Computed values

## MgCuO2 (space group Cmme), Ag_Cu defect, 1 in 8
DFT-PBEsol results
substitution energy E_sub: 1.35 eV

## Ga7Te10 (space group R32), Co_Te defect (site 2 of 5), 1 in 20
hybrid DFT (HSE06) results
remark: doubtful: it includes the strain energy of another functional's geometry
substitution energy E_sub: 1.61 eV

## NiSi2 (space group Fm-3m), Rh substituting for Ni, 1 in 8
rMS-RPBEl results
substitution energy E_sub: -0.57 eV

## Sc4Cu2GaAl (space group R-3m), Zn substituting for Al, 1 in 4
DFT (r2SCAN) results
substitution energy E_sub: 0.20 eV

## Y2CuZnAs2O2 (space group P-4m2), Ag substituting for Zn, 1 in 4
r²SCAN+SOC results
remark: doubtful: it includes the strain energy of another functional's geometry
substitution energy E_sub: 1.13 eV

## TaCo4Cu (space group F-43m), Li_Cu defect, 1 in 4
hybrid DFT (HSE06) results
remark: doubtful: it includes the strain energy of another functional's geometry
substitution energy E_sub: -0.32 eV

## Sc4BiTe3 (space group I4/mmm), Pb_Bi defect, 1 in 4
DFT (LDA) results
remark: doubtful: it includes the strain energy of another functional's geometry
substitution energy E_sub: 0.34 eV

## TaSn3S4Se4 (space group P2/m), Te_S defect (next to 2 Sn and 1 Ta), 1 in 8
r²SCAN+SOC results
remark: doubtful: it includes the strain energy of another functional's geometry
substitution energy E_sub: 0.87 eV

## TiNb2Al2 (space group P4/mbm), Hf_Ti defect, 1 in 6
DFT (LDA) results
remark: doubtful: it includes the strain energy of another functional's geometry
substitution energy E_sub: -0.23 eV

## Al8PAs6Sb (space group Pmm2), Se_Sb defect, 1 in 4
DFT-PBEsol results
remark: doubtful
substitution energy E_sub: -0.72 eV

## Ti6MnIn2 (space group P-62m), Hg substituting for In, 1 in 6
r²SCAN-L results
remark: doubtful: it includes the strain energy of another functional's geometry
substitution energy E_sub: 0.63 eV

## α-vanadium pentoxide (space group Pmmn), Na_V defect, 1 in 8
hybrid DFT (HSE06) results
remark: doubtful: it includes the strain energy of another functional's geometry
substitution energy E_sub: 6.75 eV